Relaxed structures from a DFT study of W on Ge's site at the 30° Shockley partial in Ge (Fd-3m)

They can include metastable forms and reference structures, such as a clean host or a free molecule. Learned potentials proposed many of the starting structures, and made any amorphous part.

The defect in the dipole's cell (Ge575W, net moment 2 μB), relaxed in r2SCAN:
576
Lattice="21.4749 -19.7064 0.976 20.3655 19.7064 -0.8394 0 0 16.0607" pbc="T T T"
Ge 12.507 9.422 -0.341
Ge 28.781 10.254 -0.285
Ge 17.226 6.145 -0.163
Ge 26.496 6.96 -0.192
Ge 26.486 9.41 -0.21
Ge 14.844 10.236 -0.222
Ge 21.848 10.233 -0.158
Ge 14.879 12.706 -0.192
Ge 21.942 2.858 -0.054
Ge 17.28 3.686 -0.095
Ge 24.247 3.676 -0.084
Ge 24.194 6.128 -0.145
Ge 19.547 6.96 -0.134
Ge 19.525 9.419 -0.149
Ge 21.853 12.692 -0.115
Ge 17.219 13.517 -0.124
Ge 24.168 13.512 -0.142
Ge 24.205 15.97 -0.076
Ge 17.279 15.979 -0.046
Ge 19.617 16.811 -0.025
Ge 19.746 -0.418 0.086
Ge 15.2 0.404 0.072
Ge 22.045 0.403 0.062
Ge 12.935 -0.43 0.153
Ge 12.97 -2.901 0.286
Ge 26.89 -2.865 0.267
Ge 29.328 -6.949 0.425
Ge 10.749 -6.302 0.459
Ge 31.663 -6.091 0.527
Ge 10.742 -3.896 0.459
Ge 31.667 -3.594 0.465
Ge 8.412 -7.022 0.583
Ge 6.142 -2.895 0.702
Ge 34.039 -2.833 0.879
Ge 6.203 -0.409 0.878
Ge 3.947 0.429 0.977
Ge 41.293 -0.423 1.111
Ge 39.009 0.418 1.173
Ge 4.233 2.887 1.204
Ge 34.262 -0.384 1.349
Ge 6.602 3.688 1.282
Ge 6.647 6.155 1.368
Ge 34.563 3.769 1.496
Ge 34.585 6.208 1.539
Ge 8.996 6.94 1.579
Ge 11.345 10.269 1.64
Ge 32.258 3 1.718
Ge 13.71 6.135 1.746
Ge 29.958 7.011 1.671
Ge 29.946 9.45 1.694
Ge 9.6 -0.654 1.793
Ge 11.434 2.809 1.753
Ge 13.754 3.669 1.831
Ge 27.667 6.155 1.805
Ge 16.038 6.956 1.827
Ge 16.011 9.42 1.799
Ge 23.017 9.402 1.841
Ge 18.337 10.236 1.846
Ge 25.331 10.225 1.806
Ge 25.316 12.677 1.845
Ge 18.459 2.86 1.937
Ge 25.419 2.864 1.926
Ge 20.771 3.68 1.942
Ge 27.711 3.701 1.859
Ge 20.713 6.135 1.882
Ge 23.031 6.941 1.862
Ge 18.373 12.699 1.886
Ge 20.698 13.525 1.899
Ge 30.091 -0.393 2.018
Ge 25.553 0.408 2.017
Ge 20.75 15.985 1.975
Ge 23.075 16.809 1.956
Ge 16.287 -0.421 2.133
Ge 23.253 -0.418 2.059
Ge 11.749 0.382 2.133
Ge 18.587 0.406 2.091
Ge 18.765 -16.815 2.194
Ge 21.087 -15.985 2.173
Ge 21.138 -13.526 2.248
Ge 21.069 -3.69 2.209
Ge 16.422 -2.877 2.225
Ge 23.381 -2.872 2.213
Ge 16.526 -12.686 2.306
Ge 23.465 -12.708 2.264
Ge 16.526 -10.237 2.332
Ge 23.481 -10.246 2.296
Ge 18.837 -9.419 2.292
Ge 25.81 -9.432 2.344
Ge 18.813 -6.965 2.279
Ge 25.798 -6.968 2.323
Ge 14.173 -6.165 2.346
Ge 21.126 -6.146 2.268
Ge 14.129 -3.711 2.291
Ge 28.085 -3.681 2.319
Ge 28.127 -6.146 2.404
Ge 9.583 -3.01 2.433
Ge 30.405 -2.82 2.398
Ge 32.24 0.644 2.357
Ge 30.492 -10.28 2.51
Ge 11.898 -9.46 2.456
Ge 11.882 -7.021 2.48
Ge 32.842 -6.95 2.571
Ge 7.256 -6.217 2.611
Ge 7.278 -3.778 2.655
Ge 35.191 -6.165 2.782
Ge 7.579 0.377 2.801
Ge 35.238 -3.697 2.868
Ge 37.607 -2.896 2.947
Ge 2.83 -0.425 2.978
Ge 0.546 0.418 3.04
Ge 37.893 -0.437 3.174
Ge 35.637 0.4 3.273
Ge 7.801 2.824 3.271
Ge 35.698 2.886 3.449
Ge 10.175 6.08 3.624
Ge 33.43 7.012 3.567
Ge 10.173 3.584 3.686
Ge 31.099 3.886 3.692
Ge 31.092 6.292 3.691
Ge 12.51 6.938 3.726
Ge 12.513 9.423 3.679
Ge 28.79 10.236 3.732
Ge 26.504 6.968 3.821
Ge 26.48 9.418 3.813
Ge 14.848 10.241 3.802
Ge 14.873 12.714 3.83
Ge 14.947 2.85 3.884
Ge 28.87 2.89 3.864
Ge 17.27 3.671 3.923
Ge 24.254 3.682 3.931
Ge 17.209 6.129 3.853
Ge 24.199 6.136 3.875
Ge 19.532 6.944 3.881
Ge 19.497 9.41 3.859
W 21.843 10.235 3.869
Ge 21.864 12.721 3.91
Ge 17.214 13.518 3.899
Ge 24.189 13.532 3.869
Ge 24.233 15.989 3.934
Ge 28.905 0.42 3.998
Ge 21.951 2.861 3.959
Ge 17.266 15.979 3.982
Ge 19.603 16.81 4.001
Ge 19.795 -0.414 4.088
Ge 26.641 -0.415 4.078
Ge 15.073 0.398 4.121
Ge 22.094 0.407 4.064
Ge 22.22 -16.816 4.173
Ge 17.635 -15.98 4.226
Ge 24.56 -15.987 4.196
Ge 17.595 -3.695 4.232
Ge 24.56 -3.696 4.245
Ge 19.897 -2.87 4.204
Ge 12.765 -0.457 4.232
Ge 17.672 -13.522 4.294
Ge 24.619 -13.525 4.275
Ge 19.987 -12.701 4.266
Ge 26.959 -12.715 4.341
Ge 19.994 -10.243 4.297
Ge 15.368 -9.422 4.35
Ge 22.313 -9.426 4.3
Ge 15.346 -6.972 4.342
Ge 22.293 -6.968 4.285
Ge 24.615 -6.155 4.314
Ge 17.651 -6.149 4.288
Ge 12.971 -2.905 4.308
Ge 26.875 -2.864 4.285
Ge 13.069 -10.264 4.432
Ge 26.985 -10.245 4.366
Ge 29.334 -6.949 4.439
Ge 29.325 -9.432 4.488
Ge 10.7 -6.174 4.484
Ge 31.672 -6.095 4.537
Ge 10.683 -3.711 4.491
Ge 31.686 -3.601 4.473
Ge 8.407 -7.022 4.601
Ge 6.192 -2.918 4.708
Ge 6.403 -0.453 4.824
Ge 34.076 -2.856 4.876
Ge 4.099 0.409 4.941
Ge 32.311 0.637 4.924
Ge 41.227 -0.424 5.173
Ge 38.941 0.415 5.246
Ge 4.255 2.878 5.207
Ge 34.448 -0.422 5.255
Ge 6.617 3.679 5.277
Ge 6.657 6.15 5.373
Ge 34.586 3.777 5.477
Ge 34.592 6.214 5.548
Ge 32.291 2.99 5.599
Ge 9.002 6.939 5.59
Ge 29.953 7.017 5.738
Ge 29.944 9.454 5.737
Ge 11.344 10.272 5.656
Ge 11.403 2.792 5.783
Ge 13.7 6.123 5.766
Ge 27.661 6.157 5.826
Ge 16.032 6.949 5.845
Ge 16.013 9.415 5.825
Ge 25.322 10.225 5.837
Ge 30.266 -0.367 5.925
Ge 25.414 2.865 5.949
Ge 13.737 3.651 5.852
Ge 27.705 3.704 5.869
Ge 20.716 6.135 5.894
Ge 23.036 6.935 5.893
Ge 23.007 9.393 5.892
Ge 18.343 10.231 5.877
Ge 18.377 12.694 5.901
Ge 25.308 12.675 5.865
Ge 20.699 13.536 5.924
Ge 18.463 2.861 5.95
Ge 20.774 3.68 5.955
Ge 20.757 15.992 5.993
Ge 23.087 16.812 5.965
Ge 16.325 -0.422 6.099
Ge 23.225 -0.419 6.108
Ge 18.615 0.407 6.073
Ge 25.515 0.409 6.082
Ge 18.754 -16.817 6.218
Ge 21.079 -15.984 6.196
Ge 21.065 -3.691 6.227
Ge 16.427 -2.878 6.231
Ge 23.376 -2.873 6.231
Ge 21.133 -13.524 6.267
Ge 16.532 -12.683 6.315
Ge 23.46 -12.702 6.283
Ge 16.527 -10.234 6.347
Ge 23.481 -10.24 6.312
Ge 18.838 -9.417 6.309
Ge 18.811 -6.964 6.299
Ge 25.806 -6.96 6.337
Ge 21.124 -6.147 6.286
Ge 14.135 -3.714 6.312
Ge 28.103 -3.663 6.329
Ge 11.574 0.356 6.256
Ge 11.898 -9.464 6.443
Ge 25.812 -9.426 6.361
Ge 11.887 -7.027 6.442
Ge 14.179 -6.168 6.354
Ge 28.138 -6.134 6.414
Ge 30.436 -2.802 6.398
Ge 30.493 -10.281 6.525
Ge 32.837 -6.948 6.591
Ge 7.248 -6.223 6.633
Ge 9.55 -2.999 6.583
Ge 7.255 -3.786 6.704
Ge 35.182 -6.159 6.808
Ge 35.224 -3.688 6.904
Ge 2.9 -0.42 6.936
Ge 7.393 0.415 6.928
Ge 37.585 -2.886 6.975
Ge 0.613 0.418 7.01
Ge 37.742 -0.416 7.24
Ge 9.529 -0.647 7.258
Ge 7.765 2.847 7.306
Ge 35.44 0.449 7.357
Ge 35.655 2.916 7.473
Ge 10.166 6.085 7.644
Ge 33.433 7.012 7.58
Ge 10.154 3.591 7.708
Ge 31.157 3.7 7.69
Ge 31.14 6.163 7.696
Ge 12.505 6.938 7.743
Ge 12.509 9.422 7.694
Ge 26.496 6.96 7.84
Ge 26.481 9.411 7.836
Ge 14.847 10.237 7.821
Ge 28.778 10.255 7.75
Ge 14.878 12.706 7.841
Ge 29.073 0.445 7.949
Ge 14.965 2.853 7.896
Ge 28.869 2.893 7.872
Ge 17.28 3.686 7.936
Ge 17.226 6.145 7.868
Ge 24.195 6.125 7.904
Ge 19.548 6.959 7.895
Ge 19.524 9.417 7.882
Ge 21.845 10.234 7.9
Ge 21.851 12.694 7.916
Ge 17.219 13.517 7.907
Ge 24.167 13.513 7.886
Ge 21.943 2.858 7.977
Ge 24.248 3.675 7.952
Ge 17.279 15.979 7.987
Ge 24.205 15.97 7.955
Ge 19.616 16.816 8.016
Ge 19.746 -0.417 8.117
Ge 26.766 -0.413 8.059
Ge 15.2 0.404 8.103
Ge 22.045 0.403 8.093
Ge 22.235 -16.816 8.18
Ge 17.614 -15.982 8.247
Ge 24.573 -15.989 8.2
Ge 17.586 -3.693 8.25
Ge 19.889 -2.872 8.222
Ge 12.935 -0.43 8.183
Ge 17.662 -13.523 8.311
Ge 24.626 -13.527 8.283
Ge 19.98 -12.703 8.283
Ge 19.995 -10.244 8.312
Ge 22.315 -9.424 8.316
Ge 22.299 -6.965 8.3
Ge 17.64 -6.149 8.305
Ge 24.621 -6.149 8.327
Ge 24.567 -3.689 8.258
Ge 12.97 -2.901 8.317
Ge 26.89 -2.865 8.297
Ge 26.966 -12.723 8.351
Ge 26.987 -10.251 8.379
Ge 13.052 -10.247 8.448
Ge 15.362 -9.428 8.366
Ge 15.335 -6.977 8.36
Ge 29.324 -9.433 8.502
Ge 29.328 -6.948 8.455
Ge 10.749 -6.302 8.49
Ge 10.742 -3.896 8.49
Ge 31.667 -3.594 8.495
Ge 8.411 -7.021 8.614
Ge 31.663 -6.09 8.557
Ge 6.142 -2.895 8.732
Ge 34.039 -2.833 8.909
Ge 6.203 -0.409 8.909
Ge 3.947 0.429 9.008
Ge 41.293 -0.419 9.145
Ge 39.008 0.42 9.204
Ge 4.233 2.888 9.234
Ge 6.602 3.688 9.313
Ge 34.262 -0.384 9.379
Ge 6.647 6.155 9.399
Ge 34.563 3.769 9.526
Ge 34.585 6.207 9.569
Ge 8.996 6.94 9.61
Ge 32.258 3 9.748
Ge 29.959 7.011 9.702
Ge 29.947 9.449 9.726
Ge 11.344 10.27 9.672
Ge 9.6 -0.654 9.825
Ge 11.435 2.81 9.784
Ge 13.712 6.136 9.777
Ge 27.668 6.154 9.835
Ge 16.028 9.423 9.838
Ge 25.315 10.228 9.848
Ge 13.755 3.67 9.862
Ge 27.712 3.7 9.89
Ge 20.713 6.136 9.913
Ge 16.041 6.958 9.858
Ge 23.026 6.953 9.903
Ge 23.005 9.408 9.898
Ge 18.357 10.237 9.885
Ge 18.375 12.699 9.917
Ge 25.313 12.678 9.874
Ge 20.701 13.518 9.934
Ge 30.091 -0.393 10.048
Ge 25.554 0.405 10.049
Ge 18.459 2.862 9.968
Ge 25.421 2.86 9.959
Ge 20.772 3.68 9.972
Ge 20.752 15.978 10.01
Ge 23.075 16.807 9.988
Ge 23.253 -0.419 10.09
Ge 18.587 0.408 10.122
Ge 18.764 -16.814 10.224
Ge 21.087 -15.985 10.203
Ge 21.069 -3.69 10.239
Ge 23.381 -2.873 10.243
Ge 16.287 -0.42 10.164
Ge 11.749 0.382 10.164
Ge 21.138 -13.526 10.278
Ge 16.526 -12.687 10.336
Ge 23.465 -12.708 10.294
Ge 23.48 -10.246 10.326
Ge 18.838 -9.419 10.322
Ge 18.814 -6.965 10.309
Ge 21.126 -6.146 10.298
Ge 14.129 -3.711 10.322
Ge 28.085 -3.681 10.349
Ge 16.422 -2.876 10.255
Ge 16.527 -10.237 10.362
Ge 25.809 -9.432 10.374
Ge 25.798 -6.969 10.353
Ge 14.174 -6.165 10.377
Ge 28.127 -6.147 10.434
Ge 30.405 -2.82 10.428
Ge 32.24 0.643 10.387
Ge 30.491 -10.28 10.541
Ge 11.899 -9.46 10.487
Ge 11.883 -7.021 10.51
Ge 9.582 -3.011 10.464
Ge 32.841 -6.95 10.601
Ge 7.255 -6.218 10.641
Ge 7.277 -3.779 10.685
Ge 35.19 -6.164 10.813
Ge 7.578 0.375 10.833
Ge 35.237 -3.697 10.899
Ge 37.607 -2.895 10.978
Ge 2.83 -0.426 11.009
Ge 0.547 0.419 11.072
Ge 37.893 -0.437 11.205
Ge 35.637 0.4 11.303
Ge 7.801 2.823 11.302
Ge 35.698 2.886 11.479
Ge 33.431 7.012 11.597
Ge 10.172 3.583 11.716
Ge 31.1 3.885 11.722
Ge 10.176 6.08 11.654
Ge 31.094 6.292 11.721
Ge 12.513 9.423 11.709
Ge 12.511 6.938 11.756
Ge 26.48 9.417 11.844
Ge 14.85 10.241 11.832
Ge 28.79 10.237 11.763
Ge 14.95 2.854 11.914
Ge 28.871 2.89 11.895
Ge 17.218 6.139 11.884
Ge 24.201 6.137 11.906
Ge 19.541 6.955 11.912
Ge 26.506 6.967 11.851
Ge 19.523 9.415 11.895
Ge 21.842 10.236 11.899
Ge 14.872 12.713 11.861
Ge 21.859 12.695 11.929
Ge 17.213 13.518 11.929
Ge 24.178 13.514 11.9
Ge 28.906 0.419 12.028
Ge 21.951 2.861 11.99
Ge 17.273 3.679 11.953
Ge 24.254 3.681 11.962
Ge 17.266 15.98 12.012
Ge 24.225 15.973 11.964
Ge 19.604 16.809 12.032
Ge 19.795 -0.414 12.118
Ge 26.642 -0.418 12.109
Ge 22.094 0.406 12.095
Ge 22.22 -16.815 12.203
Ge 24.56 -15.986 12.226
Ge 19.897 -2.87 12.235
Ge 15.075 0.401 12.152
Ge 17.635 -15.979 12.257
Ge 17.672 -13.522 12.324
Ge 24.619 -13.525 12.305
Ge 19.987 -12.701 12.296
Ge 19.994 -10.243 12.327
Ge 22.313 -9.426 12.33
Ge 22.293 -6.968 12.316
Ge 24.614 -6.155 12.344
Ge 17.652 -6.149 12.318
Ge 17.595 -3.695 12.263
Ge 24.56 -3.697 12.276
Ge 12.972 -2.903 12.339
Ge 26.876 -2.866 12.316
Ge 12.767 -0.456 12.262
Ge 26.959 -12.715 12.372
Ge 26.984 -10.245 12.396
Ge 15.37 -9.421 12.38
Ge 15.347 -6.972 12.372
Ge 13.072 -10.264 12.461
Ge 29.323 -9.432 12.518
Ge 29.333 -6.949 12.469
Ge 10.7 -6.173 12.515
Ge 10.684 -3.711 12.521
Ge 31.686 -3.6 12.504
Ge 8.407 -7.022 12.631
Ge 31.672 -6.094 12.568
Ge 6.184 -2.926 12.738
Ge 34.075 -2.855 12.906
Ge 6.4 -0.459 12.854
Ge 4.098 0.408 12.972
Ge 32.311 0.637 12.954
Ge 41.226 -0.425 13.203
Ge 4.255 2.877 13.237
Ge 34.448 -0.422 13.285
Ge 38.941 0.416 13.277
Ge 6.616 3.678 13.307
Ge 6.657 6.149 13.403
Ge 34.586 3.777 13.508
Ge 32.292 2.989 13.629
Ge 34.593 6.213 13.579
Ge 9.002 6.938 13.62
Ge 11.341 10.271 13.684
Ge 11.404 2.792 13.813
Ge 13.701 6.124 13.796
Ge 29.955 7.016 13.768
Ge 16.025 9.416 13.849
Ge 29.949 9.453 13.764
Ge 13.737 3.652 13.882
Ge 27.706 3.703 13.899
Ge 20.715 6.137 13.926
Ge 27.663 6.156 13.856
Ge 16.033 6.95 13.874
Ge 23.028 6.952 13.911
Ge 23.003 9.406 13.893
Ge 18.357 10.231 13.9
Ge 25.314 10.224 13.862
Ge 18.379 12.693 13.929
Ge 25.308 12.674 13.896
Ge 20.706 13.515 13.946
Ge 30.266 -0.367 13.955
Ge 18.464 2.863 13.98
Ge 25.416 2.862 13.977
Ge 20.775 3.681 13.985
Ge 20.761 15.975 14.016
Ge 23.087 16.808 13.994
Ge 16.325 -0.421 14.129
Ge 23.225 -0.42 14.138
Ge 18.615 0.409 14.103
Ge 25.516 0.407 14.112
Ge 18.753 -16.816 14.249
Ge 21.079 -15.983 14.226
Ge 21.133 -13.524 14.298
Ge 16.533 -12.683 14.346
Ge 23.46 -12.702 14.313
Ge 23.481 -10.241 14.342
Ge 18.839 -9.418 14.34
Ge 18.812 -6.964 14.329
Ge 21.124 -6.147 14.317
Ge 14.136 -3.714 14.343
Ge 21.066 -3.691 14.257
Ge 16.427 -2.877 14.262
Ge 23.376 -2.874 14.261
Ge 11.574 0.356 14.286
Ge 16.528 -10.233 14.378
Ge 25.812 -9.426 14.392
Ge 25.806 -6.96 14.367
Ge 14.18 -6.168 14.384
Ge 28.138 -6.135 14.445
Ge 28.103 -3.663 14.36
Ge 30.436 -2.803 14.428
Ge 11.901 -9.464 14.472
Ge 11.888 -7.027 14.472
Ge 30.491 -10.282 14.554
Ge 32.836 -6.948 14.621
Ge 9.549 -3 14.613
Ge 7.248 -6.224 14.663
Ge 7.254 -3.787 14.734
Ge 35.181 -6.158 14.838
Ge 35.223 -3.688 14.934
Ge 37.584 -2.885 15.004
Ge 2.899 -0.424 14.965
Ge 0.613 0.418 15.039
Ge 7.392 0.412 14.957
Ge 9.529 -0.648 15.287
Ge 37.741 -0.416 15.27
Ge 7.764 2.846 15.335
Ge 35.44 0.449 15.388
Ge 35.655 2.916 15.504
Ge 33.434 7.012 15.611
Ge 10.153 3.59 15.737
Ge 31.157 3.7 15.72
Ge 10.166 6.084 15.673
Ge 31.141 6.163 15.727
Ge 12.504 6.938 15.771
Ge 14.965 2.853 15.926
Ge 28.869 2.893 15.903
Ge 29.073 0.445 15.98
Ge 26.766 -0.412 16.09
Ge 22.235 -16.816 16.211
Ge 24.573 -15.989 16.23
Ge 17.615 -15.982 16.278
Ge 17.662 -13.523 16.342
Ge 24.626 -13.528 16.313
Ge 19.98 -12.703 16.314
Ge 19.994 -10.244 16.343
Ge 22.315 -9.424 16.347
Ge 22.299 -6.965 16.33
Ge 17.64 -6.149 16.335
Ge 17.586 -3.693 16.28
Ge 24.568 -3.689 16.288
Ge 19.889 -2.872 16.252
Ge 26.966 -12.723 16.381
Ge 26.987 -10.251 16.409
Ge 15.362 -9.428 16.396
Ge 15.335 -6.977 16.39
Ge 24.621 -6.149 16.358
Ge 13.052 -10.247 16.478
Ge 29.323 -9.433 16.532
